Simulation summary

Compound & Case & Theory & Remark & Result \\
\hline
amorphous SiO2 with 4.1 OH per nm², carrying the product of O-H* + Ru(C6H6)(chd) → O-Ru(C6H6)(chd·H)* & reaction Ru(C6H6)(chd·H)* + H2 → RuH(C6H6)* + chd·H2, supercell area of 1.45 nm² & ωB97M-V//r²SCAN+rVV10 & not checked against measurements; a lower path may exist; one patch of a glass that a learned potential made; the precursor's own reaction is doubtful; the reference surface relaxed to a lower form; the slab has a lower form & barrier height measured from the adsorbed state 1.26 eV; TS energy relative to separated reactants 1.15 eV \\
aminated m-HfO2(001) with 3.8 bridging NH2/nm² and 3.8 bridging OH/nm² & reaction aniline → NHPh* + H* (by N-H scission), supercell area of 1.06 nm² & HSE06-D3(BJ)//r²SCAN+rVV10 & r2SCAN+rVV10 missed its lab check on barriers; the slab has a lower form & barrier height measured from the adsorbed state 0.87 eV; TS energy relative to separated reactants -0.23 eV \\
β-phase Si3N4(0001) covered by 6.0 OH and 6.0 NH per nm² & reaction O-H* + HfCpCl3 → O-Hf(C5H5)Cl2* + HCl (HfCpCl3 = trichloro(cyclopentadienyl)hafnium), supercell area of 1.50 nm² & rev-vdW-DF2//r²SCAN+rVV10 & r2SCAN+rVV10 missed its lab check on barriers; includes a surface proton's move; the slab has a lower form & barrier height measured from the adsorbed state 1.04 eV \\
Si(100)-(2×1), with one H on each dimer atom & reaction Si-H* + SiMe3(OEt) → Si-SiMe3* + EtOH (ligand exchange on a hydrogen-ended surface), 1.18 nm² cell & RPBE//r²SCAN+rVV10 & not checked against measurements & ΔE‡ (from the adsorbed state) 2.28 eV; transition state energy with respect to the isolated reactants 2.58 eV; reverse reaction barrier relative to the adsorbed product state 1.32 eV; overall reaction barrier, maximum energy rise from any state to a subsequent state, including product desorption 2.58 eV \\
Si0.5Ge0.5(100)-(2×1), with one H on each dimer atom & reaction Si-H* + SiMe3(NMe2) → Si-NMe2* + SiHMe3 (SiMe3(NMe2) = (dimethylamino)trimethylsilane), 1.22 nm² cell & rev-vdW-DF2//r²SCAN+rVV10 & r2SCAN+rVV10 missed its lab check on barriers; one random arrangement of the alloy & barrier height measured from the adsorbed state 1.23 eV; TS energy relative to separated reactants 0.78 eV \\
chlorine-passivated silicon (001) 2×1 surface with one buried C atom just under the reaction site & reaction SiH4(g) + Cl* → H* + SiH3Cl(g) (exchange with a surface group; the two bonds swap partners) at a surface Si atom, surface supercell of 2.36 nm² & HSE06-D3(BJ)//r²SCAN+rVV10 & not checked against measurements & ΔE‡ (from the adsorbed state) 1.43 eV; transition state energy with respect to the isolated reactants 1.24 eV; reverse reaction barrier relative to the adsorbed product state 1.55 eV; overall reaction barrier, maximum energy rise from any state to a subsequent state, including product desorption 1.43 eV \\
bare Ge(100), with buckled dimers (p(2×2)) & reaction GeCl4 → GeCl3* + Cl*, 1.28 nm² cell & rev-vdW-DF2//r²SCAN+rVV10 & r2SCAN+rVV10 missed its lab check on barriers; a lower path may exist & barrier height measured from the adsorbed state 0.20 eV; TS energy relative to separated reactants -0.22 eV \\
clean (110) facet of W & reaction Hacac → acac* + H* (by O-H scission; Hacac = acetylacetone (enol)), supercell area of 1.13 nm² & r²SCAN+rVV10 & this method missed its lab check on barriers & barrier height measured from the adsorbed state 0.99 eV; TS energy relative to separated reactants -2.13 eV \\
Al2O3 (amorphous) & reaction Al-O + H2O → Al-OH + H-O of one molecule with one Al-O bond, for one representative 1.79 Å Al–O bond, attacked Al coordinated by 4 O, leaving O by 3 Al, at 125° and 134° to the breaking bond & PBE0-D3(BJ) on r²SCAN+rVV10 geometries & barely checked against measurements; a learned potential made the glass; other bonds change too; probably about 0.2 eV too low, to judge by coupled cluster on molecules; the search is unsure in glasses with a metal; includes the molecule's move from another atom, where it may react more easily; the attacked bond doesn't fully break & reaction barrier measured from the molecule's most stable state beside the bond 2.02 eV \\